## BeIn2O4 [Pnma]
r2SCAN results
enthalpy of formation: -2.1 eV atom⁻¹

## GeKPd₂ [P6₃/mmc, no. 194]
r2SCAN results
crystallographic density D_x: 5.66 g/cm3
energy relative to competing phases: 32 meV atom⁻¹
cohesion energy: 3.59 eV atom⁻¹
total density of states (TDOS) at E_F: 0.36 per eV per atom

## Li₅Se₁₂Ta₆ [P-31m, no. 162]
r2SCAN, for its lowest face results
surface formation energy per unit area: 0.35 J m⁻²
WF: 2.80 eV

## PbO (lead(II) oxide) [Imma, no. 74], (001) slab
r2SCAN results
surface energy: 0.2 J m⁻²

## Li4BaCa2Si2N6 [C2/m]
HSE06 results
computed E_gap: 3.2 eV

## AlCa₅SbSi [Ima2, no. 46]
r2SCAN results
net magnetic moment μ: 0.0 Bohr magnetons per atom

## Al₂MgN₄Si [Pmn2₁, no. 31], (010) slab
r2SCAN results
remark: on (010), C next to Mg, H to N
E_FS(CH₄ dissociation, adjacent fragments, r²SCAN): -0.45 eV

## SrAg4Sb2 [R-3m]
PBEsol results
elastic shear modulus: 14 GPa
E-modulus: 38 GPa

## NiY₃ [C2/m, no. 12]
r2SCAN results
elastic shear modulus: 24 GPa
E-modulus: 63 GPa

## Nd₈O₃₂SiV₇ [I222, no. 23]
r2SCAN results
K_0: 128 GPa

## Hf22TaNbO24N16 [Pm], (10-1) surface
r2SCAN results
remark: may be polar
surface energy: 1.3 J m⁻²

## Ba₃Cl₂O₅Y₂ [I4/mmm, no. 139]
HSE06 results
computed direct band gap: 5.22 eV
computed band gap in the presence of spin-orbit coupling: 5.16 eV